{"compound": "alpha-quartz germania", "space_group": "P3121, #152", "system": "complex formed by an yttrium dopant on a germanium site and an oxygen vacancy, charge 0, spin 1/2, about C1 symmetry, nucleus: Ge with 3 O at 1.77 to 1.82 Å, with the most spin", "method": "HSE06", "remark": "this charge is never the stable one", "quadrupole coupling eQVzz/h of ⁷³Ge [MHz]": 25.9, "field-gradient asymmetry η": 0.87, "net spin on the atom (in its Voronoi cell) [electrons]": 0.528, "net s spin on the atom (in its PAW sphere) [electrons]": 0.200, "net p spin on the atom (in its PAW sphere) [electrons]": 0.175, "net d spin on the atom (in its PAW sphere) [electrons]": 0.003}
{"compound": "β-silicon nitride", "system": "complex formed by a germanium dopant on a silicon site and a magnesium dopant on a silicon site, charge -1, spin 1/2, about Cs symmetry, nucleus: Ge with 4 N at 1.81 to 1.82 Å, part of the defect, 1.82 Å from the atom with the most spin", "method": "DD-PBE0 on HSE06 geometries", "quadrupole coupling eQVzz/h of ⁷³Ge [MHz]": -11.7, "net spin on the atom (in its Voronoi cell) [electrons]": -0.002}